{"compound": "NaZnP", "space_group": "P4/nmm, no. 129", "method": "r2SCAN+rVV10", "change of the mean refractive index with pressure [10⁻³ per GPa]": -7.47, "largest stress-optic coefficient [per TPa]": 46.8, "largest acousto-optic figure of merit for longitudinal sound [10⁻¹⁵ s³/kg]": 25.81, "largest Brillouin figure n⁷p²/ρv [10⁻⁹ m² s/kg]": 84.0}
{"compound": "HBr", "space_group": "Cmc21", "method": "HSE", "computed least direct gap [eV]": 6.21, "density [g/cm³]": 2.26, "observed": "HBr (cubic, Fm-3m): density 2.78 g/cm³ (100 K)"}
{"compound": "LuZrRh2", "space_group": "Fm-3m", "method": "anisotropic Eliashberg theory in PBEsol", "superconducting temperature by anisotropic Eliashberg theory [K]": 3.2}
{"compound": "Li2Bi", "space_group": "Cmcm", "method": "r2SCAN+rVV10, from the optical spectrum", "plasma energy of the free electrons [eV]": 4.90}